DFT results

SevenNet-0+D3(BJ) (machine-learned potential) gives chlorine at the fluorine position (next to 1 Au) in CuAuF5 [C2/c, No. 15] (1 in every 20 substituted) a substitutional energy of 0.84 eV.
HSE06 gives phosphorus at the nitrogen position in CrMo2CN2 [P-6m2, No. 187] (1 in every 8 substituted) (remark: doubtful: it includes the strain energy of another functional's geometry) a substitutional energy of -2.35 eV.
r2SCAN gives molybdenum at the manganese position in MnFePtNi5 [Pmmm, No. 47] (1 in every 4 substituted) a substitutional energy of 1.28 eV.
LDA predicts that mercury at the silver position in Ca2Mg3Ag [P6_3/mmc, No. 194] (1 in every 6 substituted) (remark: doubtful: it includes the strain energy of another functional's geometry) has a substitutional energy of -1.02 eV.
PBEsol gives hafnium at the zirconium position (site 1 of 2) in ZrNiSi [Imm2, No. 44] (1 in every 8 substituted) a substitutional energy of 0.14 eV.
mBEEF gives tin at the ruthenium position in RuCuO4 [Pnc2, No. 30] (1 in every 4 substituted) (remark: doubtful: it includes the strain energy of another functional's geometry) a substitutional energy of -0.42 eV.
HSE06 gives silver at the palladium position (next to 2 In and 10 Pd) in Pd5In [R32, No. 155] (1 in every 20 substituted) (remark: doubtful: it includes the strain energy of another functional's geometry) a substitutional energy of 0.11 eV.
r2SCAN predicts that platinum at the copper position in AuCuGa2O4 [P-6m2, No. 187] (1 in every 4 substituted) has a substitutional energy of 1.08 eV.
r2SCAN predicts that antimony at the silicon position (next to 8 Mo and 2 Si) in tetragonal Mo5Si3 (1 in every 18 substituted) has a substitutional energy of 3.26 eV.
PBEsol predicts that C substituting for O (next to 2 V) in HfV2O7 [Pa-3] (1 in 28) has a substitutional energy of 7.85 eV.
r2SCAN gives gold at the cobalt position in VCo3 [Pm-3m, No. 221] (1 in every 24 substituted) a substitutional energy of 0.96 eV.
HSE06 predicts that arsenic at the silicon position (4-fold site) in La2Cu4ZnSi3 [C222, No. 21] (1 in every 9 substituted) has a substitutional energy of -0.63 eV.
LDA gives nickel at the cobalt position (12-fold site) in Ti4Co7Ge3Si3 [R3m, No. 160] (1 in every 14 substituted) (remark: doubtful: it includes the strain energy of another functional's geometry) a substitutional energy of 0.19 eV.
SevenNet-l3i5 (machine-learned potential) gives Sn substituting for Ga in Y2GaSi2 [P4/mbm] (1 in 6) a substitutional energy of 0.26 eV.
vdW-DF-C09 predicts that arsenic at the tin position (site 3 of 4) in NiAuSn6 [C2/m, No. 12] (1 in every 24 substituted) (remark: doubtful: it includes the strain energy of another functional's geometry) has a substitutional energy of 0.01 eV.
WC predicts that bromine at the tellurium position in Co2AuTe4 [I4_1/amd, No. 141] (1 in every 16 substituted) (remark: doubtful: it includes the strain energy of another functional's geometry) has a substitutional energy of 0.10 eV.
PBEsol gives vanadium at the molybdenum position (next to 2 Mo, 6 Si and 4 Ta) in TiMo2TaSi4 [Pmm2, No. 25] (1 in every 8 substituted) a substitutional energy of -0.26 eV.
BEEF-vdW predicts that In substituting for Mg (site 2 of 2) in Ba5CaMg4 [P4/mmm] (1 in 16) (remark: doubtful: it includes the strain energy of another functional's geometry) has a substitutional energy of -0.85 eV.
SevenNet-l3i5 (machine-learned potential) gives Cl substituting for O (site 5 of 8) in Hf2SnGeO8 [Pm] (1 in 16) a substitutional energy of 3.80 eV.
HSE06 gives Ga substituting for Ge (site 1 of 3) in Pt2Ni12Ge7 [P-6] (1 in 14) (remark: doubtful: it includes the strain energy of another functional's geometry) a substitutional energy of 0.24 eV.
r2SCAN predicts that rhodium at the iridium position in CrIrGa2 [Fm-3m, No. 225] (1 in every 8 substituted) has a substitutional energy of -0.29 eV.
vdW-DF-cx gives titanium at the scandium position (8-fold site) in Sc5Si3 [P6_3/mcm, No. 193] (1 in every 30 substituted) (remark: doubtful: it includes the strain energy of another functional's geometry) a substitutional energy of 0.25 eV.
PBEsol predicts that C substituting for O in Ba2BiTaO6 [R-3] (1 in 18) has a substitutional energy of 8.06 eV.
HSE06 predicts that Si substituting for Ga (site 3 of 4) in InGa4P4As [Cm] (1 in 12) (remark: doubtful: it includes the strain energy of another functional's geometry) has a substitutional energy of 1.91 eV.